Simulation summary

compound & space group & system & functional & remark & result \\
\hline
ZrMoSi & No. 62 & - & HSE06 hybrid DFT & - & density of states within about 0.4 eV of the Fermi level 0.349 states/eV per atom \\
Ti2O3 & Ia-3 & - & PBEsol+SOC & - & density of states within about 0.4 eV of the Fermi level 0.724 states/eV per atom; largest spin moment on one atom 0.907 μB; largest orbital moment on one atom, in size 0.017 μB \\
TiMo$_{3}$SSe$_{7}$ & No. 8 & at 2 GPa & rev-vdW-DF2 & - & density of states within about 0.4 eV of the Fermi level 0.365 states/eV per atom \\
VCrB$_{2}$ & No. 6 & - & DFT-LDA & - & density of states within about 0.4 eV of the Fermi level 0.540 states/eV per atom \\
Ag$_{3}$TeSe$_{4}$ & No. 65 & - & r2SCAN meta-GGA & doubtful & density of states within about 0.4 eV of the Fermi level 0.441 states/eV per atom \\
Ca$_{2}$Sc$_{3}$Se$_{6}$ & No. 12 & - & r2SCAN meta-GGA & - & density of states within about 0.4 eV of the Fermi level 0.359 states/eV per atom; shear modulus (Hill average) 37.94 GPa; Young's modulus (Hill average) 92.76 GPa; Poisson's ratio (Hill average) 0.222; longitudinal speed of sound in a polycrystal 4.993 km/s; transverse speed of sound in a polycrystal 2.984 km/s \\
AgMnTiS$_{4}$ & No. 74 & - & r2SCAN meta-GGA & - & density of states within about 0.4 eV of the Fermi level 0.246 states/eV per atom; largest spin moment on one atom 3.807 μB \\
SrLaAgZn & No. 8 & - & DFT (PBEsol) & - & density of states within about 0.4 eV of the Fermi level 0.941 states/eV per atom; energy relative to the Amm2 order -3.311 meV/atom \\
InCuO & P21/m & at 3 GPa & r2SCAN meta-GGA & - & density of states within about 0.4 eV of the Fermi level 0.138 states/eV per atom \\
Hf$_{3}$Ti$_{2}$Se$_{9}$Te & No. 156 & - & r2SCAN+rVV10 & - & density of states within about 0.4 eV of the Fermi level 0.208 states/eV per atom \\
GeSn3S6Te2 & P3m1 & - & r2SCAN-L & - & density of states within about 0.4 eV of the Fermi level 0.255 states/eV per atom \\
Ba$_{4}$CuAgAu$_{2}$O$_{8}$ & No. 139 & - & BLYP & - & density of states within about 0.4 eV of the Fermi level 0.721 states/eV per atom \\
CoPt$_{2}$Pd$_{5}$ & No. 139 & spins alternating (001) planes & DFT (PBEsol) & - & density of states within about 0.4 eV of the Fermi level 1.471 states/eV per atom; largest spin moment on one atom 2.132 μB \\
Zr$_{2}$MnS$_{4}$ & No. 227 & spins ferromagnetic & r2SCAN meta-GGA & - & density of states within about 0.4 eV of the Fermi level 0.481 states/eV per atom; spin polarisation near the Fermi level -16.34 %; largest spin moment on one atom 3.964 μB \\
CoPd2 & Immm & spins parallel & DFT-LDA & - & density of states within about 0.4 eV of the Fermi level 1.127 states/eV per atom; spin polarisation near the Fermi level -63.47 %; largest spin moment on one atom 2.046 μB \\
Nb$_{11}$W & No. 71 & - & HISS & - & density of states within about 0.4 eV of the Fermi level 1.024 states/eV per atom \\
BaVO3 & Cmmm & - & r2SCAN meta-GGA & - & density of states within about 0.4 eV of the Fermi level 0.394 states/eV per atom; shear modulus (Hill average) 120.8 GPa; Young's modulus (Hill average) 299.4 GPa; Poisson's ratio (Hill average) 0.239; longitudinal speed of sound in a polycrystal 7.364 km/s; transverse speed of sound in a polycrystal 4.311 km/s \\
PtZr3Se6Te2 & P3m1 & at 4.5 GPa & r2SCAN meta-GGA & - & density of states within about 0.4 eV of the Fermi level 0.235 states/eV per atom \\
TaNiPt & No. 12 & at 6 GPa & HSE06 hybrid DFT & doubtful: the average over energy may be far from the value at the Fermi level itself, and can even change the other way & density of states within about 0.4 eV of the Fermi level 0.291 states/eV per atom \\
Ca8Ni3Pb & Pm & - & r2SCAN meta-GGA & - & density of states within about 0.4 eV of the Fermi level 0.802 states/eV per atom \\
CrTe3Se8 & P-3m1 & - & DFT-LDA & - & density of states within about 0.4 eV of the Fermi level 0.361 states/eV per atom; spin polarisation near the Fermi level 52.68 %; largest spin moment on one atom 2.345 μB \\
V4CoNi3Si4 & Pmm2 & - & DFT-LDA & - & density of states within about 0.4 eV of the Fermi level 0.680 states/eV per atom \\
WMo$_{2}$O$_{8}$ & No. 164 & +2% biaxial strain in the (001) plane & DFT-LDA & - & density of states within about 0.4 eV of the Fermi level 0.302 states/eV per atom \\
MnRu$_{2}$Ga & No. 166 & +1.5% biaxial strain in the (10-10) plane & MS-PBEl & - & density of states within about 0.4 eV of the Fermi level 0.485 states/eV per atom; largest spin moment on one atom 2.757 μB \\
AlSe$_{2}$ & No. 205 & - & r2SCAN+rVV10 & - & density of states within about 0.4 eV of the Fermi level 0.591 states/eV per atom \\
ZrAgSb & No. 62 & - & DFT-LDA & - & density of states within about 0.4 eV of the Fermi level 0.456 states/eV per atom \\
In2Al4N3P3 & P3m1 & - & DFT (PBEsol) & - & density of states within about 0.4 eV of the Fermi level 0.059 states/eV per atom \\
Hg$_{2}$Sn$_{2}$AsSb$_{3}$ & No. 42 & - & r2SCAN meta-GGA & - & density of states within about 0.4 eV of the Fermi level 0.156 states/eV per atom; energy relative to the C2 order 15.49 meV/atom \\
MnNb2S4Se2 & P3m1 & spins alternating (0001) planes & rVV10 & - & density of states within about 0.4 eV of the Fermi level 0.658 states/eV per atom; largest spin moment on one atom 2.549 μB; energy relative to the ferromagnetic start 2.70 meV per Mn atom \\
Nb$_{3}$WSi$_{2}$C$_{6}$ & No. 156 & +3% shear strain between [11-20] and [0001] & r2SCAN meta-GGA & doubtful: the average over energy may be far from the value at the Fermi level itself, and can even change the other way & density of states within about 0.4 eV of the Fermi level 0.403 states/eV per atom \\
Ag3Zn8 & C2/m & - & HSE06 hybrid DFT & - & density of states within about 0.4 eV of the Fermi level 0.216 states/eV per atom \\
TiNiAl$_{6}$ & No. 12 & C2/m order with 50% unlike pairs & DFT (PBEsol) & - & density of states within about 0.4 eV of the Fermi level 0.445 states/eV per atom \\